Computed values

Compound, Space group, Case, Theory, Remark, Result
saturated AlN(10-10) with one Al–NH2 bond per topmost Al and one N–H bond per topmost N, -, "band of the umbrella of CH3 bonded to N (mixed with the antisymmetric deformation of CH3 bonded to N; 6 modes per cell) at the reacting site after the step N-H* + Hf(NMe2)4 → N-Hf(NMe2)3* + HNMe2, 0.9 nm² cell", rev-vdW-DF2, the product may have lower forms, harmonic freq. (intensity-weighted avg.) 1395 cm^-1
monoclinic hafnium dioxide, P21/c, "N on the O site paired with Al on the Hf site, charge +3, at a 3-fold site of O, C1 symmetry, local vibrational mode: the 2nd highest of 2, an asymmetric O-N-O stretch", PBEsol at r2SCAN's lattice, "its lab check passed, but had no case like this", harmonic wavenumber ν̃ 980 cm^-1
beta-trisilicon tetranitride, -, "C on the Si site paired with B on the Si site, charge 0, C1 symmetry, local vibrational mode: the 2nd highest of 5", RPBE at r2SCAN's lattice, may lie within the host's longitudinal optical band, harmonic wavenumber ν̃ 1152 cm^-1
α-quartz SiO2, P3221, "Al on Si's site next to interstitial Li, charge 0, C2 symmetry, local vibrational mode: the only one, mostly of atoms other than the defect's Al, in a phonon gap", HSE06 at r2SCAN's lattice, "its lab check passed, but had no case like this", harmonic wavenumber ν̃ 1027 cm^-1